First-principles data

Pt3Bi2Sb (Cmcm) / r2SCAN+rVV10 / formation energy -0.32 eV per atom
CeHf7O16(0 1 0) (P1) / r2SCAN (remark: may be polar) / surface energy 1.46 J/m²
B1 aluminum nitride, temperature: 300, grain: 20 / Boltzmann equation in r2SCAN / mean lattice thermal conductivity at 300 K by the Boltzmann equation in r2SCAN 75.39 W/(m K) / lattice thermal conductivity in its worst direction at 300 K by the Boltzmann equation in r2SCAN 75.39 W/(m K) / ratio of the best direction's lattice thermal conductivity to the worst's at 300 K by the Boltzmann equation in r2SCAN 1.00 / mean width of the phonons, as a share of their frequency, at 300 K by the Boltzmann equation in r2SCAN 0.81 % / share of the lattice thermal conductivity that is tunnelling between modes at 300 K by the Boltzmann equation in r2SCAN 0.81 % / mean lattice thermal conductivity in r2SCAN at 300 K in grains of 20 nm 22.6 W/(m K); vs lab value: AlN (wurtzite, P63mc): thermal conductivity = 260 W/(m K)
Mg3NiO4 (Pm-3m), temperature: 300 / Boltzmann equation in PET-OMat, on a structure that the potential relaxed and DFT didn't / mean width of the phonons, as a share of their frequency, at 300 K by the Boltzmann equation in a learned potential 1.21 % / share of the lattice thermal conductivity that is tunnelling between modes at 300 K by the Boltzmann equation in a learned potential 2.28 % / share of the heat-carrying phonons' scattering that is by four-phonon collisions at 300 K by the Boltzmann equation in a learned potential 8.0 % / free path beyond which half of the heat is carried at 300 K by the Boltzmann equation in a learned potential 88.0 nm
Er11Ga2Si10 (Immm) / r2SCAN+rVV10 / formation energy -0.89 eV per atom
LiCaNb2O6 (R3) / PBEsol / volume 11.7 Å³ per atom
ordered Mg0.75Cd0.25S (Pm-3m) / HSE06 / calculated band gap 1.54 eV
TiF4 (titanium tetrafluoride) (I4/mmm), (1 0 2) surface plane / r2SCAN+rVV10 / surface energy 0.23 J/m²
AlSi3C3N (P3m1) / HSE06 / calculated band gap 3.15 eV
Li2CrO3 (Fddd) / r2SCAN+U / magnetic moment 0.00 μB per atom
Ge8Se7S (P-1) / a photodiode's simulation (drift-diffusion, with HSE06's gap and AMSET on r2SCAN's bands) / photodiode bandwidth 2.19 GHz / bandwidth-efficiency product 1.45 GHz / saturation current density 777.4 A/cm² / quantum efficiency at 670 nm 66 %
CaWN2 (I-42d) / HSE06 / calculated band gap 0.00 eV